Computed values

| Crystal | Symmetry | Case | Functional | Remark | Result | measured |
|---|---|---|---|---|---|---|
| hexagonal MgSn$_{5}$ | P$\bar{6}$2m, no. 189 | uniaxially strained by +2.25% along [0001] | PET-MAD-S 1.6 (machine-learned potential) | - | volume 26.2 Å³/atom | - |
| tetragonal Ge$_{3}$Nb$_{4}$Ni$_{4}$Si | I4mm, no. 107 | uniaxially strained by +1.5% along [110] | r2SCAN | without LO-TO splitting | top optical phonon 395 cm-1 | - |
| wurtzite InSb | P63mc | -3% biaxial strain in the (0001) plane | PBEsol | - | lowest optical phonon at the zone centre (negative if imaginary) 28.34 cm⁻¹; mean lattice thermal conductivity at 300 K 8.773 W/(m K); lattice thermal conductivity across the c axis at 300 K 8.021 W/(m K); lattice thermal conductivity along the c axis at 300 K 10.28 W/(m K); mean lattice thermal conductivity at 300 K with a single isotope of each element 8.808 W/(m K) | InSb (F-43m): thermal conductivity 0.16 W/(cm K) (300 K, lattice part, n-type); unstrained InSb (F-43m): thermal conductivity 0.18 W/(cm K) (300 K); unstrained InSb (cubic, F-43m): thermal conductivity 0.17 W/(cm K) (300 K) |
| rhombohedral HfPd$_{2}$Te$_{6}$ | R$\bar{3}$, no. 148 | - | BEEF-vdW | - | density of states within about 0.4 eV of the Fermi level 0.589 states/eV per atom | - |
| tetragonal Al$_{4}$PSb$_{3}$ | I$\bar{4}$2m, no. 121 | in the Al$_{4}$AsSb$_{3}$ lattice | LDA | - | lowest optical phonon at the zone centre (negative if imaginary) 78.75 cm⁻¹ | - |
| tetragonal AsIn$_{4}$P$_{2}$Sb | I$\bar{4}$, no. 82 | - | HSE06 | - | volume 28.5 Å³/atom | - |
| rhombohedral AgSc$_{3}$Se$_{8}$Y$_{2}$ | R3m, no. 160 | - | PBEsol | - | volume 26.0 Å³/atom | - |
| trigonal CdHg$_{3}$S$_{8}$Zn$_{4}$ | P3m1, no. 156 | - | PET-OMat-S+D3(BJ) (machine-learned potential) | - | energy of formation -0.56 eV/atom | - |